Crystal & Space group & Case & Functional & Remark & Result & measured \\
\hline
Zr$_2$SSe$_2$Te & P3m1 & - & r²SCAN+D3(BJ) & - & formation energy -1.5 eV/atom & - \\
Na$_2$AgCl$_3$ & Immm & -2% biaxial strain in the (001) plane & r²SCAN+rVV10 & - & energy relative to the unstrained cell 3.071 meV/atom; mean in-plane stress, positive in tension -1.175 GPa & - \\
MnAlGe & Pnma & on the lattice of MnAlSi & PET-OMat-S (machine-learned potential) & - & lowest optical phonon at the zone centre (negative if imaginary) 135.8 cm⁻¹ & - \\
Sr$_2$V$_2$O$_7$ & C2/m & - & r²SCAN-L & - & hole mass (harmonic mean over directions) 3.072 m_e & - \\
Sr$_2$Pt$_2$Al & Immm & on the lattice of Sr2Pt2Sn & SCAN & - & density of states within about 0.2 eV of the Fermi level 0.423 states/eV per atom & - \\
Y$_3$Pd$_2$Zn & P4/mmm & - & SG4 & - & formation energy -0.7 eV/atom & - \\
In$_2$ZrN$_2$ & R-3m & - & rVV10 & - & hole mass (harmonic mean over directions) 0.201 m_e; shear modulus (Hill average) 23.22 GPa; Young's modulus (Hill average) 60.14 GPa; elastic constant C11 172.5 GPa; elastic constant C12 68.63 GPa & - \\
Ta$_4$Nb$_3$ & I4/mmm & - & DFT (r2SCAN) & - & elastic constant C33 265.3 GPa; elastic constant C44 48.23 GPa; Poisson's ratio (Hill average) 0.378; longitudinal speed of sound in a polycrystal 4.430 km/s; transverse speed of sound in a polycrystal 1.962 km/s; elastic Debye temperature 251.4 K & - \\
ZnGaSnBi$_3$ & C2 & - & r²SCAN+SOC & - & volume 34 Å³/atom & - \\
Rb2NaRhF6 & Fm-3m & - & DFT (PBEsol) & without LO-TO splitting & highest zone-center phonon 543 cm-1 & - \\
BaMgRh$_2$N$_2$ & P4/mmm & on the lattice of CaMgRh2N2 & hybrid DFT (HSE06) & without LO-TO splitting & highest zone-center phonon 843 cm-1 & - \\
YMo$_2$B$_6$ & P6/mmm & - & PBEsol+SOC & - & calculated band gap 0.0 eV & - \\
Be$_3$Zn$_3$TeSe$_5$ & Cm & - & hybrid DFT (HSE06) & doubtful & electron effective mass 0.35 m_e & - \\
CuGeBi & P3m1 & - & hybrid DFT (HSE06) & - & bulk modulus 41 GPa & - \\
In$_4$GaPAs$_4$ & Imm2 & -0.8% uniaxial strain along [010] & DFT (PBEsol) & - & volume 26 Å³/atom & - \\
wurtzite BeO & P6$_3$mc & +1% uniaxial strain along [1-100] & GW (G0W0@HSE06) & - & calculated smallest direct gap 11.13 eV & unstrained BeO (P63mc): band gap 10.5 eV (300 K, average over anisotropy) \\
Cu$_2$CdSnSTe$_3$ & Cm & at 1.5 GPa & DFT (PBEsol) & - & density of states within about 0.2 eV of the Fermi level 0.045 states/eV per atom & - \\
BeHg2Zn2S5 & R3m & - & DFT (r2SCAN) & without LO-TO splitting & highest zone-center phonon 612 cm-1 & - \\
GaPbIO$_6$ & P312 & -0.5% biaxial strain in the (0001) plane & DFT (r2SCAN) & - & lowest optical phonon at the zone centre (negative if imaginary) 79.53 cm⁻¹; mean electronic relative permittivity 4.111; long-wavelength refractive index (mean over directions) 2.027 & - \\
ordered PtIn$_{0.2}$Al$_{0.8}$ & P4/mmm & on the lattice of Rh5InAl4 & r²SCAN+SOC & - & density of states within about 0.2 eV of the Fermi level 0.307 states/eV per atom & - \\
IrInO$_4$ & I4$_1$md & - & SevenNet-l3i5 (machine-learned potential) & - & volume 12 Å³/atom & - \\
NbVAu8 & Cmmm & - & DFT (r2SCAN) & - & volume 17 Å³/atom & - \\
Cd3Mg2S4Se & R3m & - & DFT (PBEsol) & - & formation energy -0.9 eV/atom & - \\
Y$_3$Ru$_2$In & P4/mmm & -1% biaxial strain in the (110) plane & hybrid DFT (HSE06) & - & calculated band gap 0.0 eV & - \\